DFT results

Formula; Case; Theory; Remark; Result
the reaction MoO(OH)* → MoO2* + H* on Mo/Si-terminated tetragonal MoSi2(110); -; harmonic transition-state theory on optB88-vdW//rev-vdW-DF2; the same calculation in rev-vdW-DF2 missed its lab check on barriers; "log10 of the forward rate constant in s⁻¹ (200 °C) 3.9; log10 of the forward rate constant in s⁻¹ (300 °C) 5.4; log10 of the forward rate constant in s⁻¹ (400 °C) 6.4; log10 of the backward rate constant in s⁻¹ (300 °C, per site at unit coverages) 3.0"
the reaction Mo(PhEt)* → Mo(cyclo[C(CHCH3)CHCHCHCHCH])* + H* on Mo(110); PhEt: ethylbenzene; harmonic transition-state theory on r2SCAN+rVV10//rev-vdW-DF2; the same calculation in rev-vdW-DF2 missed its lab check on barriers; "log10 of the forward rate constant in s⁻¹ (200 °C) 9.6; log10 of the forward rate constant in s⁻¹ (300 °C) 10.1; log10 of the forward rate constant in s⁻¹ (400 °C) 10.5; log10 of the backward rate constant in s⁻¹ (300 °C, per site at unit coverages) 3.7"
the reaction CCO* → C2* + O* on Rh(111); -; harmonic transition-state theory on r2SCAN+rVV10//rev-vdW-DF2; "the same calculation in rev-vdW-DF2 missed its lab check on barriers; the slab's lower magnetic state isn't used"; "log10 of the forward rate constant in s⁻¹ (200 °C) -15.4; log10 of the forward rate constant in s⁻¹ (300 °C) -10.6; log10 of the forward rate constant in s⁻¹ (400 °C) -7.3; log10 of the backward rate constant in s⁻¹ (300 °C, per site at unit coverages) -3.7"
reaction Ru(C2H5)Cp(CO)2* + H* → RuCp(CO)2* + C2H6* on Ru(0001) precovered with 10.1 H per nm²; A = 1.59 nm²; harmonic transition-state theory on RPBE//rev-vdW-DF2; "the barrier may be too high, as the path starts above the reactants' lowest state; the search may have missed a lower arrangement of the layer; may be too fast, as any rise to the separated fragments isn't counted"; "log10 of the forward rate constant in s⁻¹ (200 °C, per site at unit coverages) 1.6; log10 of the forward rate constant in s⁻¹ (300 °C, per site at unit coverages) 3.6; log10 of the forward rate constant in s⁻¹ (400 °C, per site at unit coverages) 5.1"
the reaction IrF6* → IrF5* + F* on Al/Ir-terminated IrAl(110); -; harmonic transition-state theory on r2SCAN+rVV10//rev-vdW-DF2; "the same calculation in rev-vdW-DF2 missed its lab check on barriers; the surface itself rearranges; it probably has a faster way to split"; "log10 of the forward rate constant in s⁻¹ (200 °C) 12.3; log10 of the forward rate constant in s⁻¹ (300 °C) 12.4; log10 of the forward rate constant in s⁻¹ (400 °C) 12.5; log10 of the backward rate constant in s⁻¹ (300 °C, per site at unit coverages) -4.7; log10 of the reaction probability per collision from the gas (300 °C) 0.0"
surface decomposition of AlBrI2* to AlI2* + Br* on the Al termination of Al3Ti(110); -; harmonic transition-state theory on rev-vdW-DF2; this method missed its lab check on barriers; "log10 of the forward rate constant in s⁻¹ (200 °C) 11.6; log10 of the forward rate constant in s⁻¹ (300 °C) 11.8; log10 of the forward rate constant in s⁻¹ (400 °C) 11.9; log10 of the backward rate constant in s⁻¹ (300 °C, per site at unit coverages) 11.9; log10 of the reaction probability per collision from the gas (300 °C) 0.0"
reaction Ti(N(CH3)2)2Cl2* → Ti(N(CH3)2)2Cl* + Cl* on Al-terminated γ-TiAl(110); -; harmonic transition-state theory on r2SCAN+rVV10//rev-vdW-DF2; "the same calculation in rev-vdW-DF2 missed its lab check on barriers; the slab's lower magnetic state isn't used"; "log10 of the forward rate constant in s⁻¹ (200 °C) 6.6; log10 of the forward rate constant in s⁻¹ (300 °C) 7.8; log10 of the forward rate constant in s⁻¹ (400 °C) 8.6; log10 of the backward rate constant in s⁻¹ (300 °C, per site at unit coverages) 8.3; log10 of the reaction probability per collision from the gas (300 °C) 0.0"
the reaction SiH4* + F* → SiH3* + HF* on Ru/Si-terminated CsCl-type RuSi(110); -; harmonic transition-state theory on optB88-vdW//rev-vdW-DF2; the same calculation in rev-vdW-DF2 missed its lab check on barriers; "log10 of the forward rate constant in s⁻¹ (200 °C, per site at unit coverages) -1.0; log10 of the forward rate constant in s⁻¹ (300 °C, per site at unit coverages) 1.5; log10 of the forward rate constant in s⁻¹ (400 °C, per site at unit coverages) 3.3; log10 of the backward rate constant in s⁻¹ (300 °C, per site at unit coverages) 8.3"
loss of one H atom from a ligand of adsorbed Ir(acac)2 yielding Ir(CH3C(O)CC(CH3)O)(acac)* and H* on Ir(111); acac: acetylacetonate; harmonic transition-state theory on r2SCAN+rVV10//rev-vdW-DF2; the same calculation in rev-vdW-DF2 missed its lab check on barriers; "log10 of the forward rate constant in s⁻¹ (200 °C) 8.3; log10 of the forward rate constant in s⁻¹ (300 °C) 8.9; log10 of the forward rate constant in s⁻¹ (400 °C) 9.4; log10 of the backward rate constant in s⁻¹ (300 °C, per site at unit coverages) 0.8"
the reaction CHNH* → CNH* + H* on Si-terminated NiSi2(111); -; harmonic transition-state theory on r2SCAN+rVV10//rev-vdW-DF2; the same calculation in rev-vdW-DF2 missed its lab check on barriers; "log10 of the forward rate constant in s⁻¹ (200 °C) 2.3; log10 of the forward rate constant in s⁻¹ (300 °C) 4.2; log10 of the forward rate constant in s⁻¹ (400 °C) 5.6; log10 of the backward rate constant in s⁻¹ (300 °C, per site at unit coverages) 8.9"
elementary step CH3N(CH3)CH2C(CH3)(O)O* + * → CH3N(CH3)CH2C(CH3)O* + O* on Cu(111); -; harmonic transition-state theory on optB88-vdW//rev-vdW-DF2; the same calculation in rev-vdW-DF2 missed its lab check on barriers; "log10 of the forward rate constant in s⁻¹ (200 °C) 10.3; log10 of the forward rate constant in s⁻¹ (300 °C) 10.8; log10 of the forward rate constant in s⁻¹ (400 °C) 11.2"
decomposition of chemisorbed or physisorbed CH3O to surface-bound CH3 and O on Co/Si-terminated CoSi(100); -; harmonic transition-state theory on r2SCAN+rVV10//rev-vdW-DF2; "the same calculation in rev-vdW-DF2 missed its lab check on barriers; the energy of spin polarization is rev-vdW-DF2's; the slab's lower magnetic state isn't used"; "log10 of the forward rate constant in s⁻¹ (200 °C) -3.0; log10 of the forward rate constant in s⁻¹ (300 °C) -0.2; log10 of the forward rate constant in s⁻¹ (400 °C) 1.8"
the reaction SiO* → O* + Si* on W(110); -; harmonic transition-state theory on rev-vdW-DF2; this method missed its lab check on barriers; "log10 of the forward rate constant in s⁻¹ (200 °C) 12.0; log10 of the forward rate constant in s⁻¹ (300 °C) 12.1; log10 of the forward rate constant in s⁻¹ (400 °C) 12.3; log10 of the backward rate constant in s⁻¹ (300 °C, per site at unit coverages) 3.2; log10 of the reaction probability per collision from the gas (300 °C) 0.0"
SiF3CH3(ads) → SiF2CH3(ads) + F(ads) on Si-terminated PtSi(011) (axes b < a < c); -; harmonic transition-state theory on RPBE//rev-vdW-DF2; the reactant is unbound in this method, so this means little; "log10 of the forward rate constant in s⁻¹ (200 °C) -0.4; log10 of the forward rate constant in s⁻¹ (300 °C) 1.8; log10 of the forward rate constant in s⁻¹ (400 °C) 3.3"
reaction Cu(dmap)2* → Cu(CH3N(CH3)CH2C(CH3)O)(dmap)* + H* on Al-terminated θ-CuAl2(001) precovered with 3.8 CH3 per nm²; 1.83 nm² cell, dmap: 1-dimethylamino-2-propoxide; harmonic transition-state theory on r2SCAN+rVV10//rev-vdW-DF2; "the same calculation in rev-vdW-DF2 missed its lab check on clean surfaces' barriers; the surface itself rearranges; the layer rearranges into a higher form than its reference, and a lower one may exist; the barrier may be too high, as the path starts above the reactants' lowest state; the search may have missed a lower arrangement of the layer; may be too fast, as any rise to the separated fragments isn't counted"; "log10 of the forward rate constant in s⁻¹ (200 °C) -4.1; log10 of the forward rate constant in s⁻¹ (300 °C) -0.9; log10 of the forward rate constant in s⁻¹ (400 °C) 1.3"
Ti(HI)(NH)I(a) → Ti(NH)I(a) + HI(a), TiN(100), N/Ti termination; -; harmonic transition-state theory on r2SCAN+rVV10//rev-vdW-DF2; the same calculation in rev-vdW-DF2 missed its lab check on barriers; "log10 of the forward rate constant in s⁻¹ (200 °C) 10.8; log10 of the forward rate constant in s⁻¹ (300 °C) 11.2; log10 of the forward rate constant in s⁻¹ (400 °C) 11.5; log10 of the backward rate constant in s⁻¹ (300 °C, per site at unit coverages) 12.8"
the reaction TaNI4* → TaNI3* + I* on N-terminated ε-TaN(10-11); -; harmonic transition-state theory on RPBE//rev-vdW-DF2; -; "log10 of the forward rate constant in s⁻¹ (200 °C) 12.2; log10 of the forward rate constant in s⁻¹ (300 °C) 12.3; log10 of the forward rate constant in s⁻¹ (400 °C) 12.3; log10 of the backward rate constant in s⁻¹ (300 °C, per site at unit coverages) 2.1"
the reaction TiI4* + Si* → TiI3* + SiI* on Si-terminated C54-TiSi2(111) precovered with 8.8 Si per nm²; 1.36 nm² cell; harmonic transition-state theory on rev-vdW-DF2; "this method missed its lab check on clean surfaces' barriers; may be too fast, as any rise to the separated fragments isn't counted"; "log10 of the forward rate constant in s⁻¹ (200 °C, per site at unit coverages) 8.7; log10 of the forward rate constant in s⁻¹ (300 °C, per site at unit coverages) 9.3; log10 of the forward rate constant in s⁻¹ (400 °C, per site at unit coverages) 9.8"
surface decomposition of SiF3N(CH3)2* to SiF2N(CH3)2* + F* on the Si termination of Mo3Si(110); -; harmonic transition-state theory on RPBE//rev-vdW-DF2; "the barrier may be too low, as DFT didn't follow the whole path; DFT didn't follow the whole path; the reactant is unbound in this method, so this means little"; "log10 of the forward rate constant in s⁻¹ (200 °C) 2.7; log10 of the forward rate constant in s⁻¹ (300 °C) 4.1; log10 of the forward rate constant in s⁻¹ (400 °C) 5.0"
the reaction CHCHCHCHCO* + O* → CCHCHCHCO* + OH* on Co(0001); -; harmonic transition-state theory on RPBE//rev-vdW-DF2; -; "log10 of the forward rate constant in s⁻¹ (200 °C, per site at unit coverages) 2.0; log10 of the forward rate constant in s⁻¹ (300 °C, per site at unit coverages) 4.0; log10 of the forward rate constant in s⁻¹ (400 °C, per site at unit coverages) 5.4; log10 of the backward rate constant in s⁻¹ (300 °C, per site at unit coverages) 5.2"
decomposition of chemisorbed or physisorbed SiHCl3 to surface-bound SiHCl2 and Cl on Ni/Si-terminated NiSi(111); -; harmonic transition-state theory on RPBE//rev-vdW-DF2; "a lower path, on which other bonds change too, may exist; the reactant is unbound in this method, so this means little"; "log10 of the forward rate constant in s⁻¹ (200 °C) 3.2; log10 of the forward rate constant in s⁻¹ (300 °C) 4.8; log10 of the forward rate constant in s⁻¹ (400 °C) 6.0"
Al(CH2CHCH2)(CH3)2(a) → Al(CH3)2(a) + CH2CHCH2(a), NiAl(110), Al/Ni termination; -; harmonic transition-state theory on rev-vdW-DF2; "this method missed its lab check on barriers; the saddle has no imaginary mode on a rigid slab"; "log10 of the forward rate constant in s⁻¹ (200 °C) 9.7; log10 of the forward rate constant in s⁻¹ (300 °C) 10.3; log10 of the forward rate constant in s⁻¹ (400 °C) 10.8; log10 of the backward rate constant in s⁻¹ (300 °C, per site at unit coverages) 7.7; log10 of the reaction probability per collision from the gas (300 °C) 0.0"
reaction Ir(acac)3* → Ir(acac)2* + acac* on Si-terminated IrSi(011) (axes b < a < c); acac: acetylacetonate; harmonic transition-state theory on rev-vdW-DF2; "this method missed its lab check on barriers; DFT didn't follow the whole path"; "log10 of the forward rate constant in s⁻¹ (200 °C) 0.9; log10 of the forward rate constant in s⁻¹ (300 °C) 3.0; log10 of the forward rate constant in s⁻¹ (400 °C) 4.5; log10 of the backward rate constant in s⁻¹ (300 °C, per site at unit coverages) -27.2; log10 of the reaction probability per collision from the gas (300 °C) -1.3"